Computed values

- 4H-SiC (P6$_3$mc), carbon divacancy, 4H polytype, charge -1, spin 1/2, on the quasi-cubic site of C and the quasi-cubic site of C, about C1 symmetry, nucleus: C with 4 Si at 1.88 to 1.90 Å, 1.88 Å from the atom with the most spin: PBEsol on HSE06 geometries isotropic ¹³C hyperfine coupling a 13.2 MHz, axial ¹³C hyperfine coupling b (A∥ = a + 2b) 3.22 MHz, net spin on the atom (in its Voronoi cell) 0.037 electrons
- cubic diamond (C), defect pair of an interstitial H atom and a native C interstitial, charge 0, spin 1/2, about Cs symmetry, nucleus: C with 4 C at 1.42 to 1.61 Å, 1.42 Å from the atom with the most spin: PBEsol on HSE06 geometries isotropic ¹³C hyperfine coupling a -19.0 MHz, axial ¹³C hyperfine coupling b (A∥ = a + 2b) -1.54 MHz, net spin on the atom (in its Voronoi cell) 0.006 electrons